Simulation summary

When Ge at the As position (Ge_As) (4-fold site) in FeNiAs4 (R-3m) (1 in every 16 substituted) is calculated with DFT (PBE), the density of states N(E) averaged over approximately E_F ± 0.4 eV is 0.569 states/eV per atom.

We ran DFT (PBEsol) on Al2InGa3Sb6 (Cm) and found that its G_VRH is 27.70 GPa, its Young's modulus (Voigt–Reuss–Hill average) is 70.19 GPa, its ν_H is 0.267, its Vickers hardness (empirical model) is 4.182 GPa, its speed of sound (longitudinal, polycrystalline) is 4.109 km s⁻¹ and its transverse sound velocity v_t of the polycrystalline aggregate is 2.316 km s⁻¹.

When HfZr3Se8 (C222) is calculated with PET-OMAD-S (machine-learned potential), the volume is 25.0 Å³ per atom.

When Sn2GeSi5C4 (Pm) is calculated with DFT (PBEsol) (remark: doubtful: the cell and its end members may not have kept one structure), the mixing energy relative to Ge3Si5C4 and Sn3Si5C4 in the Pm structure is 63.21 meV atom⁻¹.